DFT results

| Crystal | Space group | Case | Functional | Result |
|---|---|---|---|---|
| ZrGe | P213, no. 198 | - | r²SCAN | ρ_calc 6.92 g/cm3; formation energy with respect to competing phases 319 meV/atom; cohesive energy Ec 5.34 eV/atom; Fermi-level density of states 0.76 per eV per atom |
| zinc-blende BePo | - | temperature: 300, mass of: Po, mass: 127.6 | Boltzmann equation in r2SCAN, with Po's mass set to 127.6 | share of κ_lat due to interband phonon tunnelling at 300 K (r2SCAN, Boltzmann equation, mass substitution on one element) 0.16 %; four-phonon contribution to the total scattering rate of heat-carrying phonons at 300 K with one element's mass modified (BTE, r2SCAN) 25.2 %; κ-weighted median phonon MFP at 300 K with mass substitution on one element (Boltzmann transport, r2SCAN meta-GGA) 255.0 nm; r2SCAN phonon thermal conductivity in the a direction at 300 K from Boltzmann transport theory with one element's mass artificially altered 95.17 W m⁻¹ K⁻¹; phonon thermal conductivity along the b axis at T = 300 K from r²SCAN Boltzmann transport calculations with the mass of one atomic species modified 95.17 W m⁻¹ K⁻¹; c-axis lattice thermal conductivity at 300 K from the Boltzmann transport equation in r2SCAN with the atomic mass of one element altered 95.17 W m⁻¹ K⁻¹ |